{"compound": "Li2AlGaTe4", "space_group": "I-4", "method": "DFT (PBEsol)", "volume [Å3/atom]": 29}
{"compound": "AlGaP2", "space_group": "P-4m2", "method": "DFT (PBE)", "volume [Å3/atom]": 21}